clean TiN(100), reaction TiI4 → TiI3* + I* at a full inhibitor layer of butanethiol (bound by BuSH → C4H9S* + ½ H2; 5.6 per nm²), less one molecule per cell,, 1.78 nm² cell | rev-vdW-DF2//r2SCAN+rVV10 (remark: not checked against measurements; the inhibitors move aside, over an unknown barrier; the reference layer relaxed to a lower form) | transition-state energy relative to the separated reactants: 1.00 eV | activation energy from the adsorbed state: 1.51 eV | increase in TS energy caused by the inhibitor, relative to the uninhibited surface, each at its best site: 4.10 eV | E(adsorbed products) − E(separated reactants): 0.49 eV
bare Ru(0001), reaction [C5H14NSi]* + Hf(MeCp)2Me2 → Me* + [C5H14NSi]Hf(MeCp)2Me* (Hf(MeCp)2Me2 = dimethylbis(methylcyclopentadienyl)hafnium) at a full inhibitor layer of (dimethylamino)trimethylsilane (bound by SiMe3(NMe2) → SiC5H14N* + ½ H2; 1.9 per nm²), 1.57 nm² cell | rev-vdW-DF2//r2SCAN+rVV10 (remark: not checked against measurements; from a constrained structure, not a true saddle; the top may be a constrained point on the way into the layer) | transition-state energy relative to the separated reactants: 0.60 eV
amorphous HfO2 surface bearing 6.7 OH groups per nm², reaction [C6H6N]* + LaCp3 → C5H5* + [C6H6N]La(C5H5)2 (LaCp3 = tris(cyclopentadienyl)lanthanum) at a full inhibitor layer of aniline (bound by aniline + OH* → C6H6N* + H2O; 4.2 per nm²), 1.19 nm² cell | rev-vdW-DF2//r2SCAN+rVV10 (remark: not checked against measurements; from a constrained structure, not a true saddle; one patch of a glass that a learned potential made; the constraint may raise the top) | transition-state energy relative to the separated reactants: 1.53 eV | activation energy from the adsorbed state: 2.29 eV
amorphous SiO2 surface bearing 4.1 OH groups per nm², reaction [C6H5O]* + Ru(EtCp)2 → EtCp* + [C6H5O]Ru(EtCp) (Ru(EtCp)2 = bis(ethylcyclopentadienyl)ruthenium) at a full inhibitor layer of phenol (bound by phenol + OH* → C6H5O* + H2O; 4.1 per nm²), 1.45 nm² cell | HSE06-D3(BJ)//r2SCAN+rVV10 (remark: not checked against measurements; from a constrained structure, not a true saddle; one patch of a glass that a learned potential made; the slab has a lower form) | transition-state energy relative to the separated reactants: 5.10 eV | activation energy from the adsorbed state: 6.05 eV
amorphous InGaZnO4 surface bearing 6.9 OH groups per nm², reaction O-H* + Hf(OtBu)4 → O-Hf(OtBu)3* + tBuOH (Hf(OtBu)4 = tetrakis(tert-butoxo)hafnium), 2.33 nm² cell | HSE06-D3(BJ)//r2SCAN+rVV10 (remark: r2SCAN+rVV10 missed its lab check on barriers; one patch of a glass that a learned potential made; the slab has a lower form) | transition-state energy relative to the separated reactants: -2.35 eV
amorphous MoO3 slab with a surface OH density of 4.1 per nm², modeling the native oxide on molybdenum, reaction O-H* + HfCl4 → O-HfCl3* + HCl at a full inhibitor layer of ethanol (bound by EtOH + OH* → C2H5O* + H2O; 3.4 per nm²), less one molecule per cell,, 1.46 nm² cell | HSE06-D3(BJ)//r2SCAN+rVV10 (remark: not checked against measurements; from a constrained structure, not a true saddle; one patch of a glass that a learned potential made; the products lie above the transition state) | transition-state energy relative to the separated reactants: -0.54 eV | increase in TS energy caused by the inhibitor, relative to the uninhibited surface, each at its best site: -0.02 eV
bare W(110), reaction Hf(OiPr)4 → C12H27HfO4* + H* (by C-H scission; Hf(OiPr)4 = tetraisopropoxohafnium) at a full inhibitor layer of aniline (bound by aniline → C6H6N* + ½ H2; 2.7 per nm²), 1.48 nm² cell | r2SCAN+rVV10 (remark: not checked against measurements) | transition-state energy relative to the separated reactants: -0.02 eV | activation energy from the adsorbed state: 1.36 eV | increase in TS energy caused by the inhibitor, relative to the uninhibited surface, each at its best site: 3.34 eV | E(adsorbed products) − E(separated reactants): -1.02 eV
uncovered cubic TaN(100) in a distorted form, reaction MoO2(acac)2 → C10H13MoO6* + H* (by C-H scission, on the surface's metal atoms; MoO2(acac)2 = bis(acetylacetonato)dioxomolybdenum), 1.54 nm² cell | RPBE//r2SCAN+rVV10 (remark: r2SCAN+rVV10 missed its lab check on barriers; a structure isn't fully relaxed; crowded by its periodic images; its electronic state is in doubt; other bonds change too; the ideal slab's distortion is peculiar to this cell) | transition-state energy relative to the separated reactants: -3.19 eV
native cobalt oxide, modelled as wurtzite CoO(0001) with 5.7 bridging OH/nm², reaction Ru(tmm)(CO)3 → C7H5O3Ru* + H* (by C-H scission, and then H2O leaves to the gas; Ru(tmm)(CO)3 = tricarbonyl(trimethylenemethane)ruthenium) at a full inhibitor layer of 3-hexyne (bound by hexyne + H* → C6H11*; 2.8 per nm²), less one molecule per cell,, 1.40 nm² cell | optB88-vdW//r2SCAN+rVV10 (remark: not checked against measurements; from a constrained structure, not a true saddle; the highest top is that of the by-product's leaving; the true top may be higher; this method nearly closes the oxide's gap) | transition-state energy relative to the separated reactants: 1.04 eV | activation energy from the adsorbed state: 1.85 eV | energy of an earlier top, at which the bonds change (relative to the separated reactants): 0.25 eV
Si0.5Ge0.5(100)-(2×1), with one H on each dimer atom, reaction Si-H* + RuO4 → Si-(RuO4·H)*, 1.22 nm² cell | HSE06-D3(BJ)//r2SCAN+rVV10 (remark: r2SCAN+rVV10 missed its lab check on barriers; its electronic state is in doubt; one random arrangement of the alloy) | transition-state energy relative to the separated reactants: -0.31 eV
bare Cu(110) slab, reaction MoO2Cl2 → MoO2Cl* + Cl* at a full inhibitor layer of butanethiol (bound by BuSH → C4H9S* + ½ H2; 5.6 per nm²), 1.08 nm² cell | optB88-vdW//r2SCAN+rVV10 (remark: not checked against measurements; the inhibitors move aside, over an unknown barrier; the top may be a constrained point on the way into the layer) | transition-state energy relative to the separated reactants: 1.67 eV
amorphous Al2O3 with 7.2 OH per nm², reaction O-[C3H9Si]* + MoO2(acac)2 → O-MoO(acac)2(O[C3H9Si])* (MoO2(acac)2 = bis(acetylacetonato)dioxomolybdenum) at a full inhibitor layer of (dimethylamino)trimethylsilane (bound by SiMe3(NMe2) + H* → SiC3H9* + C2H7N; 2.7 per nm²), less one molecule per cell,, 1.11 nm² cell | ωB97M-V//r2SCAN+rVV10 (remark: not checked against measurements; an unconfirmed saddle; one patch of a glass that a learned potential made; the slab has a lower form) | transition-state energy relative to the separated reactants: 0.94 eV
bare Ir(111), reaction Ru(tmm)(CO)3 → C7H5O3Ru* + H* (by C-H scission; Ru(tmm)(CO)3 = tricarbonyl(trimethylenemethane)ruthenium) at a full inhibitor layer of (dimethylamino)trimethylsilane (bound by SiMe3(NMe2) → SiC5H14N* + ½ H2; 1.9 per nm²), less one molecule per cell,, 1.59 nm² cell | optB88-vdW//r2SCAN+rVV10 (remark: not checked against measurements; other bonds change too) | transition-state energy relative to the separated reactants: -3.04 eV | increase in TS energy caused by the inhibitor, relative to the uninhibited surface, each at its best site: -0.95 eV | E(adsorbed products) − E(separated reactants): -3.46 eV
bare Mo(110) slab, reaction InCp → In* + C5H5* (InCp = (cyclopentadienyl)indium) at a full inhibitor layer of butanethiol (bound by BuSH → C4H9S* + ½ H2; 5.9 per nm²), 1.54 nm² cell | rev-vdW-DF2//r2SCAN+rVV10 (remark: not checked against measurements; a higher saddle may lie on the way; from a constrained structure, not a true saddle; other bonds change too; the inhibitors move aside, over an unknown barrier; the top may be a constrained point on the way into the layer) | transition-state energy relative to the separated reactants: 2.23 eV | increase in TS energy caused by the inhibitor, relative to the uninhibited surface, each at its best site: 4.53 eV
Si(100)-(2×1), with one NH2 and one H on each dimer, and every NH2 on the same side of the row, reaction N-H* + MoCl5 → N-MoCl4* + HCl, 1.18 nm² cell | HSE06-D3(BJ)//r2SCAN+rVV10 (remark: r2SCAN+rVV10 missed its lab check on barriers; a higher saddle may lie on the way; the saddle covers only part of the step; the saddle may be that of another motion) | transition-state energy relative to the separated reactants: -1.32 eV
amorphous WO3 with 4.1 OH per nm² (a model of tungsten's native oxide), reaction MoCl5 → MoCl4* + Cl* at a full inhibitor layer of butylphosphonic acid (bound by BuPO3H2 + OH* → PC4H10O3* + H2O; 1.4 per nm²), 1.46 nm² cell | HSE06-D3(BJ)//r2SCAN+rVV10 (remark: not checked against measurements; from a constrained structure, not a true saddle; one patch of a glass that a learned potential made; the top may be a constrained point on the way into the layer) | transition-state energy relative to the separated reactants: -0.42 eV | increase in TS energy caused by the inhibitor, relative to the uninhibited surface, each at its best site: 0.53 eV
unpassivated (111)-oriented CoSi2 with a terminal Si-Co-Si trilayer, reaction Hf(NMe2)4 → Hf(NMe2)3* + NMe2* (Hf(NMe2)4 = tetrakis(dimethylamido)hafnium) at a full inhibitor layer of butanethiol (bound by BuSH → C4H9S* + H*; 3.6 per nm²), 1.10 nm² cell | optB88-vdW//r2SCAN+rVV10 (remark: not checked against measurements; a surface atom is drawn up, over an unknown barrier; from a constrained structure, not a true saddle) | transition-state energy relative to the separated reactants: 4.17 eV | activation energy from the adsorbed state: 5.29 eV | increase in TS energy caused by the inhibitor, relative to the uninhibited surface, each at its best site: 6.68 eV
amorphous-like RuO2 layer on Ru(0001) with 3.8 surface OH per nm² (modelling Ru's native oxide), reaction HfCp2Cl2 → Hf(C5H5)Cl2* + C5H5* (with further changes of bonds; HfCp2Cl2 = dichlorobis(cyclopentadienyl)hafnium), 1.57 nm² cell | optB88-vdW//r2SCAN+rVV10 (remark: r2SCAN+rVV10 missed its lab check on barriers; a lower path may exist; its electronic state is in doubt; one patch of a glass that a learned potential made; other bonds change too) | transition-state energy relative to the separated reactants: -0.54 eV